Calculated properties

## MnCa2F6 (space group P42/mnm), (103) slab
r2SCAN+U results
specific surface energy: 0.62 J m⁻²